Relaxed structures from a DFT study of these cases:
- a Ge dangling bond (backed by two Si and one Ge) with B in place of the Ge near the interface of SiO2 on relaxed Si0.25Ge0.75(001)
- a Ge dangling bond (backed by two Si and one Ge) near the interface of SiO2 on relaxed Si0.25Ge0.75(001)

They can include metastable forms and reference structures, such as a clean host or a free molecule. Learned potentials proposed many of the starting structures, and made any amorphous part.

A periodic cell (BGe69H3O72Si66, charge -2), relaxed in r2SCAN:
211
Lattice="11.2212 0 0 0 11.2212 0 0.0683 0.5976 30.4881" pbc="T T T"
O 10.593 5.527 0.091
O 11.119 0.327 0.326
O 3.567 11.125 0.412
Ge 6.671 1.167 0.503
Ge 1.679 7.418 0.496
O 5.367 9.294 0.453
Si 4.8 4.821 0.713
Si 6.68 6.384 0.717
Si 0.96 1.485 0.801
Si 10.078 10.378 0.828
Si 9.635 4.482 0.892
Si 5.887 8.37 1.718
Si 2.755 0.379 1.799
Ge 5.664 2.935 1.923
Ge 2.914 5.81 1.882
Ge 8.341 0.184 2.041
Ge 0.098 8.651 1.958
Ge 11.05 3.029 2.114
Ge 8.31 5.75 2.312
Ge 4.162 1.603 3.316
Ge 1.453 4.405 3.343
Ge 4.305 7.269 3.292
Ge 7.038 9.817 3.33
Ge 1.586 10.034 3.308
Ge 9.859 7.274 3.42
Ge 9.71 1.594 3.532
Ge 7.011 4.191 3.586
Ge 5.578 0.095 4.694
Si 2.917 8.633 4.747
Ge 0.04 0.134 4.753
Si 2.828 3.003 4.759
Ge 5.574 5.747 4.796
Ge 0.03 5.79 4.785
Si 8.475 8.612 4.828
Si 8.435 2.944 4.997
Ge 1.44 1.595 6.146
Ge 1.478 7.23 6.128
Ge 6.996 1.488 6.2
Si 4.178 4.363 6.176
Si 9.863 4.382 6.216
Ge 7.066 7.169 6.155
Si 4.228 9.979 6.17
Si 9.856 9.978 6.177
Ge 5.635 8.603 7.534
Ge 2.849 0.161 7.575
Ge 0.035 2.986 7.579
Ge 5.591 2.964 7.566
Ge 2.831 5.781 7.562
Ge 8.464 5.768 7.6
Ge 0.033 8.6 7.572
Ge 8.47 11.35 7.583
Ge 4.212 1.592 9.042
Ge 9.85 1.572 9.004
Ge 7.05 4.332 9.008
Ge 1.451 4.369 9.011
Ge 4.234 7.206 8.981
Ge 9.841 7.205 9.029
Ge 1.451 9.973 9.03
Ge 7.054 9.957 9.004
Si 2.851 3.02 10.425
Si 8.479 2.964 10.396
Ge 11.23 5.743 10.421
Ge 5.615 5.761 10.398
Si 2.869 8.584 10.408
Si 8.441 8.603 10.411
Ge 5.648 11.381 10.425
Ge 11.238 11.381 10.445
Ge 1.479 1.61 11.808
Ge 7.1 1.603 11.815
Si 9.834 4.327 11.788
Si 4.224 4.391 11.808
Ge 1.464 7.156 11.783
Ge 7.045 7.187 11.783
Si 4.242 9.964 11.775
Si 9.799 9.964 11.782
Ge 11.201 8.553 13.099
Ge 0.036 3.009 13.228
Ge 5.664 3.052 13.173
Ge 8.446 5.729 13.153
Ge 5.603 8.578 13.199
Ge 2.927 11.404 13.179
Ge 2.845 5.75 13.274
Ge 8.48 11.366 13.25
Ge 1.423 9.959 14.453
Ge 4.377 1.577 14.622
Ge 9.871 7.085 14.56
Ge 7.052 9.923 14.646
Ge 9.889 1.598 14.676
Ge 7.021 4.457 14.684
Ge 4.146 7.274 14.702
Ge 1.466 4.321 14.768
Si 8.549 8.528 15.931
Si 8.415 2.994 15.991
Si 2.845 8.843 16.039
Ge 0.171 11.375 16.008
Si 2.914 2.825 16.063
Ge 5.587 5.924 16.125
Ge 5.58 11.221 16.113
Ge 0.07 5.85 16.161
B 3.687 10.557 16.554
Si 2.297 0.688 17.061
Si 10.353 9.527 17.108
Si 7.177 1.474 17.292
Si 4.281 4.292 17.347
Si 0.952 7.911 17.265
Si 7.085 7.382 17.402
Ge 9.894 4.221 17.499
H 10.898 3.181 18.016
O 8.413 0.91 18.283
O 7.736 6.306 18.437
O 6.485 8.561 18.405
Si 5.619 2.714 18.494
O 3.312 5.057 18.496
O 2.107 0.635 18.739
O 9.878 9.926 18.654
O 1.096 7.736 18.93
O 4.495 1.716 19.153
Si 8.908 5.548 19.247
Si 8.986 11.075 19.354
O 0.904 5.223 19.644
Si 2.993 1.571 19.701
O 2.203 2.979 19.747
Si 2.372 4.565 19.715
O 9.988 6.669 19.748
O 6.448 3.313 19.765
Si 0.367 6.722 19.947
Si 6.618 9.166 19.893
O 7.673 10.382 20.031
O 5.149 9.661 20.415
O 9.941 0.603 20.466
O 8.218 4.968 20.622
Si 6.762 4.331 20.948
O 5.577 5.437 21.016
O 7.108 8.014 20.955
O 2.997 5.009 21.14
O 3.163 1.048 21.219
O 3.891 7.473 21.216
O 0.698 7.129 21.48
Si 4.191 5.943 21.653
Si 4.36 8.962 21.651
Si 10.538 11.447 21.926
O 3.085 9.818 22.138
O 10.046 9.927 22.156
O 0.924 11.444 22.188
O 6.805 3.491 22.329
Si 2.536 11.337 22.353
Si 6.888 7.994 22.556
O 5.47 8.755 22.851
O 9.881 1.208 23.03
Si 0.476 6.864 23.046
O 6.879 6.482 23.125
O 4.185 5.834 23.273
O 8.079 8.71 23.344
O 11.011 5.431 23.355
Si 9.62 9.112 23.466
O 10.665 7.922 23.677
O 3.078 0.592 23.814
Si 6.532 3.053 23.849
O 1.878 6.979 23.834
O 5.163 2.215 24.017
Si 9.297 1.93 24.345
O 7.689 2.024 24.309
O 9.87 3.416 24.403
Si 3.189 6.292 24.463
Si 10.126 4.971 24.628
Si 7.148 5.915 24.618
O 6.517 4.421 24.744
Si 4.07 1.356 24.843
O 8.747 5.799 24.8
O 9.665 10.01 24.774
O 2.812 4.987 25.326
O 3.917 7.375 25.413
O 9.728 1.166 25.709
O 3.185 2.413 25.681
O 6.513 6.98 25.679
O 4.769 11.572 25.925
O 10.966 5.182 25.986
Si 10.194 10.869 25.991
O 0.591 10.785 26.099
Si 3.224 3.855 26.39
Si 5.174 7.578 26.412
O 5.2 9.145 26.846
O 4.66 4.161 27.062
Si 4.503 10.579 27.197
O 9.567 10.248 27.349
O 2.89 10.448 27.34
Si 1.405 11.034 27.484
O 2.185 3.84 27.602
Si 10.729 5.102 27.576
O 1.304 1.385 27.795
O 4.991 6.693 27.755
O 9.225 5.601 27.927
O 10.935 3.574 28.12
Si 5.237 5.149 28.202
O 6.804 4.763 28.312
O 0.587 6.108 28.257
Si 1.165 2.876 28.378
O 5.034 11.151 28.635
Si 10.293 9.739 28.704
O 0.629 10.226 28.654
O 10.342 8.145 28.893
Si 8.071 5.44 29.05
Si 0.196 7.073 29.512
O 4.521 4.963 29.637
H 7.428 2.304 29.74
O 7.531 6.839 29.711
O 1.544 2.852 29.936
O 9.485 10.395 29.929
O 8.671 4.479 30.227
Si 5.098 11.335 30.279
H 2.745 9.027 30.419

A periodic cell (BGe69H3O72Si66, charge -1, net moment 1 μB), relaxed in r2SCAN:
211
Lattice="11.2212 0 0 0 11.2212 0 0.0683 0.5976 30.4881" pbc="T T T"
O 10.599 5.532 0.101
O 11.139 0.317 0.345
O 3.574 11.127 0.428
Ge 6.677 1.17 0.498
Ge 1.68 7.419 0.489
O 5.372 9.298 0.456
Si 4.801 4.819 0.712
Si 6.683 6.384 0.726
Si 0.971 1.489 0.805
Si 10.085 10.373 0.824
Si 9.638 4.484 0.891
Si 5.884 8.374 1.718
Si 2.765 0.38 1.811
Ge 5.676 2.936 1.927
Ge 2.916 5.813 1.878
Ge 8.347 0.186 2.035
Ge 0.104 8.646 1.959
Ge 11.053 3.031 2.112
Ge 8.318 5.752 2.317
Ge 4.177 1.603 3.326
Ge 1.46 4.405 3.337
Ge 4.307 7.267 3.291
Ge 7.049 9.82 3.327
Ge 1.588 10.03 3.313
Ge 9.868 7.272 3.423
Ge 9.716 1.592 3.527
Ge 7.021 4.194 3.589
Si 2.921 8.629 4.75
Ge 5.59 11.311 4.696
Ge 0.047 0.135 4.756
Si 2.836 3.005 4.76
Ge 5.58 5.747 4.798
Ge 0.037 5.787 4.785
Si 8.484 8.612 4.829
Si 8.444 2.943 4.995
Ge 1.448 1.596 6.145
Ge 1.482 7.228 6.131
Ge 7.003 1.49 6.198
Si 4.184 4.364 6.179
Si 9.868 4.383 6.214
Ge 7.073 7.17 6.155
Si 4.234 9.98 6.169
Si 9.863 9.979 6.179
Ge 5.642 8.6 7.547
Ge 2.854 0.163 7.572
Ge 0.041 2.986 7.58
Ge 5.597 2.963 7.565
Ge 2.832 5.777 7.57
Ge 8.47 5.769 7.598
Ge 0.038 8.599 7.573
Ge 8.471 11.347 7.588
Ge 4.218 1.59 9.038
Ge 9.852 1.575 9.002
Ge 7.058 4.334 9.003
Ge 1.451 4.366 9.015
Ge 4.235 7.201 8.984
Ge 9.846 7.202 9.026
Ge 1.457 9.975 9.025
Ge 7.062 9.955 9.012
Si 2.855 3.016 10.424
Si 8.485 2.968 10.395
Ge 11.234 5.742 10.422
Ge 5.621 5.761 10.393
Si 2.871 8.585 10.407
Si 8.447 8.596 10.413
Ge 5.654 11.38 10.425
Ge 11.243 11.38 10.44
Ge 1.476 1.615 11.807
Ge 7.109 1.6 11.811
Si 9.836 4.327 11.792
Si 4.222 4.395 11.803
Ge 1.469 7.155 11.781
Ge 7.046 7.184 11.784
Si 4.248 9.964 11.774
Si 9.804 9.967 11.78
Ge 11.202 8.548 13.102
Ge 0.039 3.012 13.235
Ge 5.672 3.058 13.159
Ge 8.445 5.726 13.158
Ge 5.609 8.576 13.203
Ge 2.914 11.394 13.165
Ge 8.484 11.367 13.248
Ge 2.848 5.752 13.27
Ge 1.419 9.953 14.446
Ge 4.372 1.59 14.579
Ge 9.866 7.088 14.562
Ge 7.052 9.93 14.643
Ge 9.889 1.597 14.675
Ge 7.018 4.453 14.681
Ge 4.147 7.268 14.701
Ge 1.47 4.328 14.765
Si 8.541 8.531 15.933
Si 2.916 2.824 16.049
Si 8.423 2.996 15.993
Si 2.828 8.823 16.036
Ge 0.164 11.366 16.002
Ge 5.585 5.922 16.127
Ge 5.571 11.241 16.09
Ge 0.068 5.85 16.16
B 3.687 10.532 16.605
Si 2.281 0.684 17.07
Si 10.346 9.523 17.113
Si 7.167 1.484 17.289
Si 4.286 4.284 17.346
Si 0.94 7.906 17.267
Si 7.082 7.379 17.407
Ge 9.897 4.223 17.501
H 10.911 3.179 17.992
O 8.394 0.876 18.252
O 7.74 6.3 18.428
O 6.474 8.555 18.403
Si 5.613 2.707 18.511
O 3.307 5.049 18.477
O 2.089 0.635 18.738
O 9.875 9.922 18.655
O 1.093 7.732 18.925
O 4.479 1.693 19.119
Si 8.906 5.546 19.251
Si 8.973 11.067 19.353
O 0.905 5.221 19.628
Si 2.985 1.566 19.701
O 2.205 2.978 19.733
Si 2.372 4.564 19.707
O 9.988 6.664 19.746
O 6.421 3.293 19.795
Si 0.368 6.716 19.949
Si 6.604 9.159 19.896
O 7.66 10.376 20.024
O 5.135 9.658 20.409
O 9.924 0.608 20.455
O 8.21 4.955 20.612
Si 6.754 4.329 20.963
O 5.576 5.441 21.017
O 7.096 8.008 20.954
O 3 5.009 21.126
O 3.165 1.048 21.214
O 3.884 7.474 21.218
O 0.704 7.119 21.478
Si 4.187 5.945 21.655
Si 4.349 8.964 21.654
Si 10.529 11.455 21.919
O 3.074 9.822 22.135
O 10.045 9.933 22.145
O 0.917 11.461 22.171
O 6.809 3.501 22.345
Si 2.527 11.342 22.353
Si 6.882 7.997 22.559
O 5.464 8.761 22.849
O 9.867 1.213 23.021
Si 0.478 6.864 23.047
O 6.873 6.488 23.131
O 4.177 5.829 23.272
O 8.077 8.719 23.333
O 11.014 5.432 23.359
Si 9.619 9.117 23.456
O 10.662 7.925 23.663
O 3.07 0.6 23.81
O 1.878 6.986 23.835
Si 6.529 3.057 23.865
O 5.157 2.223 24.022
Si 9.292 1.932 24.344
O 7.683 2.026 24.321
O 9.865 3.418 24.398
Si 3.187 6.294 24.466
Si 10.125 4.971 24.628
Si 7.149 5.92 24.625
Si 4.063 1.361 24.844
O 6.515 4.427 24.757
O 8.748 5.804 24.8
O 9.671 10.011 24.767
O 2.808 4.992 25.332
O 3.922 7.377 25.413
O 9.732 1.167 25.704
O 3.177 2.415 25.685
O 6.518 6.987 25.687
O 4.763 11.574 25.925
O 10.963 5.175 25.991
Si 10.196 10.869 25.985
O 0.593 10.785 26.1
Si 3.219 3.857 26.392
Si 5.175 7.582 26.414
O 5.2 9.148 26.852
O 4.656 4.161 27.065
Si 4.5 10.582 27.196
O 9.567 10.248 27.343
O 2.89 10.45 27.349
Si 1.405 11.034 27.485
O 2.182 3.843 27.607
Si 10.728 5.1 27.579
O 1.299 1.384 27.804
O 4.99 6.696 27.758
O 9.226 5.605 27.936
O 10.934 3.577 28.136
Si 5.234 5.151 28.2
O 6.802 4.765 28.318
O 0.585 6.111 28.259
Si 1.165 2.877 28.381
O 5.033 11.157 28.637
Si 10.291 9.741 28.697
O 0.629 10.222 28.655
O 10.334 8.147 28.903
Si 8.069 5.442 29.053
Si 0.191 7.075 29.509
O 4.522 4.964 29.64
H 7.436 2.314 29.741
O 7.529 6.839 29.723
O 1.553 2.851 29.942
O 9.488 10.402 29.927
O 8.668 4.484 30.235
Si 5.099 11.338 30.277
H 2.747 9.037 30.433

A periodic cell (BGe69H3O72Si66, charge +1, net moment 1 μB), relaxed in r2SCAN:
211
Lattice="11.2212 0 0 0 11.2212 0 0.0683 0.5976 30.4881" pbc="T T T"
O 10.623 5.549 0.108
O 11.155 0.325 0.361
O 3.594 11.134 0.434
Ge 6.693 1.175 0.483
Ge 1.693 7.431 0.462
O 5.391 9.307 0.453
Si 4.813 4.825 0.7
Si 6.702 6.387 0.714
Si 0.987 1.5 0.798
Si 10.097 10.379 0.814
Si 9.658 4.495 0.873
Si 5.903 8.383 1.708
Si 2.785 0.389 1.807
Ge 5.694 2.942 1.919
Ge 2.926 5.826 1.864
Ge 0.124 8.649 1.95
Ge 8.359 0.199 2.029
Ge 11.068 3.045 2.11
Ge 8.339 5.759 2.311
Ge 4.196 1.617 3.319
Ge 1.477 4.418 3.322
Ge 4.316 7.277 3.275
Ge 7.07 9.83 3.317
Ge 1.601 10.038 3.3
Ge 9.885 7.281 3.408
Ge 9.728 1.606 3.512
Ge 7.038 4.204 3.573
Ge 0.065 0.148 4.75
Ge 5.609 0.098 4.693
Si 2.939 8.639 4.748
Si 2.855 3.02 4.756
Ge 0.055 5.798 4.782
Ge 5.595 5.767 4.789
Si 8.501 8.622 4.826
Si 8.457 2.956 4.995
Ge 1.466 1.609 6.133
Ge 1.501 7.239 6.119
Ge 7.091 7.179 6.145
Ge 7.019 1.499 6.188
Si 4.206 4.378 6.165
Si 9.886 4.394 6.204
Si 4.256 9.987 6.163
Si 9.883 9.99 6.166
Ge 2.874 0.175 7.568
Ge 0.062 2.997 7.583
Ge 5.615 2.978 7.566
Ge 2.855 5.792 7.57
Ge 8.487 5.781 7.599
Ge 0.058 8.61 7.572
Ge 5.667 8.605 7.559
Ge 8.489 11.355 7.588
Ge 4.236 1.601 9.028
Ge 9.865 1.588 8.992
Ge 7.078 4.345 8.995
Ge 1.472 4.383 9.007
Ge 4.256 7.206 8.986
Ge 9.867 7.214 9.018
Ge 1.477 9.988 9.014
Ge 7.09 9.965 9.014
Si 2.876 3.03 10.424
Si 8.504 2.981 10.401
Ge 0.032 5.759 10.427
Ge 5.644 5.766 10.408
Si 2.888 8.598 10.41
Si 8.477 8.605 10.429
Ge 0.038 11.391 10.437
Ge 5.674 11.393 10.425
Ge 1.475 1.642 11.788
Ge 7.132 1.602 11.807
Si 9.853 4.346 11.791
Si 4.242 4.394 11.812
Ge 1.498 7.165 11.781
Ge 7.067 7.197 11.787
Si 4.271 9.974 11.766
Si 9.842 9.979 11.795
Ge 11.24 8.546 13.135
Ge 2.918 11.418 13.127
Ge 0.052 3.032 13.242
Ge 5.709 3.058 13.177
Ge 8.463 5.741 13.169
Ge 5.628 8.59 13.21
Ge 2.866 5.758 13.276
Ge 8.504 11.378 13.256
Ge 1.444 10.007 14.452
Ge 4.349 1.603 14.561
Ge 9.879 7.101 14.581
Ge 7.073 9.937 14.646
Ge 9.897 1.619 14.674
Ge 7.038 4.468 14.696
Ge 4.179 7.266 14.699
Ge 1.478 4.353 14.767
Si 8.547 8.541 15.949
Si 2.931 2.86 16.047
Si 8.453 3.022 16.007
Si 2.836 8.795 16.037
Ge 0.151 11.384 16.01
Ge 5.605 5.929 16.145
Ge 5.596 11.274 16.08
Ge 0.077 5.856 16.179
B 3.676 10.56 16.549
Si 2.244 0.751 17.069
Si 10.343 9.54 17.134
Si 7.186 1.527 17.307
Si 0.927 7.923 17.285
Si 4.306 4.297 17.366
Si 7.092 7.391 17.429
Ge 9.917 4.234 17.54
H 10.935 3.18 17.998
O 8.397 0.852 18.221
O 7.762 6.306 18.429
O 6.472 8.567 18.404
Si 5.629 2.721 18.547
O 3.311 5.065 18.466
O 2.148 0.608 18.725
O 9.877 9.928 18.669
O 1.112 7.741 18.925
O 4.501 1.68 19.11
Si 8.918 5.567 19.28
Si 8.967 11.074 19.368
O 0.92 5.23 19.619
Si 3.009 1.566 19.709
O 2.223 2.975 19.679
Si 2.383 4.566 19.704
O 10.009 6.683 19.742
O 6.444 3.303 19.815
Si 6.597 9.166 19.909
Si 0.39 6.726 19.964
O 7.644 10.392 20.017
O 9.918 0.629 20.449
O 5.119 9.654 20.399
O 8.22 4.972 20.628
Si 6.765 4.345 20.993
O 5.582 5.45 21.014
O 7.099 8.016 20.955
O 3.02 4.991 21.118
O 3.168 1.058 21.216
O 3.877 7.471 21.215
O 0.73 7.129 21.481
Si 4.191 5.946 21.662
Si 4.339 8.963 21.657
Si 10.525 11.472 21.921
O 3.066 9.83 22.124
O 10.036 9.949 22.131
O 0.916 11.477 22.156
O 6.82 3.512 22.363
Si 2.523 11.349 22.359
Si 6.884 8.005 22.566
O 5.462 8.767 22.841
O 9.861 1.229 23.015
O 6.874 6.495 23.134
Si 0.49 6.882 23.057
O 4.178 5.829 23.274
O 8.08 8.731 23.331
O 11.024 5.45 23.355
Si 9.621 9.135 23.452
O 10.673 7.95 23.651
O 3.073 0.608 23.808
O 1.891 7.004 23.841
Si 6.534 3.065 23.886
O 5.156 2.24 24.027
Si 9.293 1.945 24.344
O 7.683 2.026 24.335
O 9.853 3.436 24.372
Si 3.195 6.303 24.473
Si 10.13 4.983 24.62
Si 7.161 5.932 24.632
Si 4.064 1.371 24.845
O 6.529 4.439 24.77
O 8.762 5.827 24.797
O 9.679 10.036 24.756
O 2.811 5.001 25.335
O 3.937 7.383 25.414
O 9.756 1.189 25.701
O 3.172 2.419 25.687
O 6.532 7 25.692
O 4.764 11.58 25.921
O 10.972 5.165 25.983
Si 10.207 10.887 25.98
O 0.603 10.793 26.102
Si 3.222 3.862 26.39
Si 5.188 7.591 26.417
O 5.21 9.156 26.858
O 4.661 4.163 27.064
Si 4.507 10.588 27.19
O 9.573 10.264 27.337
O 2.899 10.455 27.361
Si 1.413 11.039 27.487
O 2.188 3.853 27.61
Si 10.737 5.101 27.569
O 1.306 1.387 27.819
O 5.003 6.701 27.762
O 9.236 5.612 27.93
O 10.941 3.585 28.147
Si 5.241 5.155 28.191
O 0.59 6.119 28.25
O 6.808 4.764 28.325
Si 1.173 2.884 28.378
O 5.044 11.167 28.633
Si 10.296 9.751 28.686
O 0.634 10.226 28.659
O 10.332 8.158 28.905
Si 8.078 5.446 29.039
Si 0.194 7.085 29.49
O 4.531 4.97 29.64
H 7.461 2.336 29.742
O 7.544 6.845 29.72
O 1.564 2.864 29.944
O 9.497 10.411 29.926
O 8.682 4.495 30.232
Si 5.112 11.343 30.262
H 2.77 9.054 30.437

A periodic cell (BGe69H3O72Si66, charge +1, net moment 1 μB), relaxed in r2SCAN:
211
Lattice="11.2212 0 0 0 11.2212 0 0.0683 0.5976 30.4881" pbc="T T T"
O 10.609 5.551 0.147
O 11.141 0.329 0.36
O 3.584 11.133 0.445
Ge 6.68 1.185 0.502
Ge 1.686 7.44 0.503
O 5.382 9.309 0.459
Si 4.802 4.827 0.711
Si 6.686 6.389 0.727
Si 0.976 1.497 0.817
Si 10.087 10.385 0.831
Si 9.644 4.494 0.915
Si 5.889 8.383 1.718
Si 2.77 0.389 1.82
Ge 5.676 2.948 1.932
Ge 2.917 5.826 1.879
Ge 8.347 0.202 2.037
Ge 0.107 8.66 1.97
Ge 11.059 3.039 2.127
Ge 8.315 5.765 2.33
Ge 4.176 1.622 3.334
Ge 1.46 4.425 3.338
Ge 4.305 7.279 3.292
Ge 7.047 9.838 3.328
Ge 1.587 10.044 3.323
Ge 9.863 7.291 3.426
Ge 9.711 1.607 3.53
Ge 7.015 4.209 3.595
Ge 5.587 0.105 4.697
Ge 0.041 0.152 4.756
Si 2.831 3.027 4.762
Ge 0.032 5.805 4.782
Ge 5.573 5.765 4.798
Si 2.92 8.641 4.753
Si 8.479 8.634 4.83
Si 8.441 2.961 4.997
Ge 1.437 1.621 6.139
Ge 1.471 7.246 6.13
Ge 7.064 7.192 6.149
Ge 6.996 1.512 6.198
Si 4.176 4.387 6.18
Si 9.861 4.405 6.212
Si 4.229 9.997 6.17
Si 9.855 10.002 6.179
Ge 5.638 8.618 7.55
Ge 8.464 0.15 7.588
Ge 2.84 0.186 7.557
Ge 0.03 3.008 7.578
Ge 5.587 2.986 7.56
Ge 2.821 5.798 7.569
Ge 8.46 5.793 7.586
Ge 0.026 8.62 7.568
Ge 4.206 1.607 9.022
Ge 9.834 1.608 9.003
Ge 1.441 4.385 9.01
Ge 7.042 4.369 8.99
Ge 4.216 7.231 8.981
Ge 9.828 7.226 9.016
Ge 1.436 10.01 9.011
Ge 7.058 9.979 9.01
Si 2.847 3.025 10.411
Si 8.456 3.004 10.386
Ge 5.602 5.79 10.386
Ge 11.218 5.769 10.402
Si 2.851 8.63 10.391
Si 8.437 8.62 10.415
Ge 5.639 11.401 10.412
Ge 11.225 11.408 10.438
Ge 1.45 7.202 11.748
Ge 1.466 1.638 11.805
Ge 7.075 1.629 11.799
Si 4.207 4.409 11.782
Si 9.813 4.365 11.767
Ge 7.014 7.226 11.784
Si 4.232 9.998 11.769
Si 9.789 9.996 11.785
Ge 8.422 5.768 13.129
Ge 11.2 8.578 13.102
Ge 11.236 3.044 13.192
Ge 5.66 3.092 13.169
Ge 2.825 5.787 13.202
Ge 5.549 8.602 13.221
Ge 2.908 11.414 13.175
Ge 8.442 11.399 13.231
Ge 9.804 7.161 14.533
Ge 1.452 9.951 14.465
Ge 9.869 1.622 14.62
Ge 4.288 1.694 14.605
Ge 6.998 9.969 14.643
Ge 1.398 4.442 14.674
Ge 7.019 4.49 14.663
Ge 4.128 7.23 14.708
Si 8.481 3.072 15.943
Si 8.493 8.592 15.939
Ge 0.1 11.337 15.931
Si 2.784 2.99 16.013
Si 2.63 8.594 16.029
Ge 5.609 5.927 16.141
Ge 11.203 5.88 16.09
Ge 5.723 11.473 16.137
Si 2.039 0.925 17.075
Si 10.305 9.542 17.139
B 4.051 0.508 17.298
Si 7.321 1.629 17.319
Si 4.241 4.333 17.339
Si 0.775 7.827 17.298
Ge 9.948 4.225 17.421
Si 7.089 7.404 17.421
H 10.977 3.181 17.876
O 8.474 0.969 18.304
Si 5.556 2.659 18.434
O 7.828 6.349 18.398
O 6.474 8.572 18.408
O 3.386 5.174 18.503
O 4.315 1.285 18.561
O 1.766 0.8 18.748
O 9.886 9.97 18.675
O 0.867 7.591 18.934
Si 8.844 5.372 19.179
Si 9.003 11.117 19.399
Si 2.928 1.482 19.623
O 0.956 5.088 19.631
O 2.604 3.025 19.697
Si 2.489 4.62 19.736
Si 6.629 9.178 19.905
O 5.78 2.994 20.007
O 9.914 6.312 19.969
Si 0.295 6.528 20.015
O 7.665 10.419 20.003
O 7.962 4.501 20.231
O 5.161 9.681 20.415
O 9.945 0.642 20.5
Si 6.555 4.106 20.923
O 7.133 8.018 20.935
O 3.326 0.908 21.046
O 5.583 5.389 21.027
O 3.005 5.079 21.181
O 3.974 7.483 21.242
O 0.714 7.024 21.483
Si 4.237 5.96 21.713
Si 4.416 8.974 21.685
Si 10.621 11.498 21.942
O 1.029 11.566 22.05
O 3.121 9.811 22.157
O 10.206 9.961 22.176
O 6.82 3.41 22.334
Si 2.618 11.349 22.299
Si 6.958 8.014 22.553
O 5.549 8.795 22.856
O 9.997 1.242 23.067
O 6.946 6.505 23.116
Si 0.521 6.828 23.072
O 4.252 5.836 23.319
O 8.174 8.752 23.263
O 11.055 5.407 23.402
Si 9.713 9.131 23.462
O 3.145 0.676 23.72
O 10.73 7.92 23.667
O 1.941 6.971 23.812
Si 6.589 3.028 23.886
O 5.208 2.233 24.076
O 7.74 1.98 24.303
Si 9.35 1.93 24.383
O 9.858 3.435 24.457
Si 3.228 6.293 24.498
Si 7.201 5.935 24.621
O 6.608 4.423 24.727
Si 10.156 4.982 24.68
O 8.799 5.851 24.821
O 9.718 10.012 24.778
Si 4.089 1.37 24.855
O 2.833 4.988 25.343
O 3.94 7.39 25.438
O 9.776 1.162 25.738
O 3.181 2.41 25.682
O 6.534 6.989 25.667
O 4.742 11.545 25.918
O 11.002 5.185 26.031
Si 10.231 10.86 26.014
O 0.627 10.774 26.131
Si 3.238 3.848 26.405
Si 5.207 7.584 26.428
O 5.235 9.147 26.872
O 4.683 4.15 27.064
Si 4.513 10.57 27.213
O 9.585 10.233 27.357
O 2.909 10.418 27.389
Si 1.429 11.02 27.523
O 2.206 3.835 27.621
Si 10.754 5.093 27.617
O 1.339 1.372 27.836
O 5.031 6.684 27.761
O 9.249 5.596 27.961
O 10.957 3.563 28.155
Si 5.259 5.138 28.205
O 6.824 4.747 28.334
O 0.607 6.097 28.31
Si 1.191 2.869 28.399
O 5.048 11.173 28.643
Si 10.3 9.734 28.718
O 0.637 10.219 28.689
O 10.342 8.141 28.924
Si 8.084 5.435 29.068
Si 0.199 7.078 29.539
O 4.535 4.962 29.643
O 7.536 6.834 29.733
H 7.442 2.338 29.753
O 9.491 10.401 29.942
O 1.573 2.859 29.963
O 8.682 4.487 30.26
Si 5.106 11.35 30.281
H 2.757 9.06 30.461
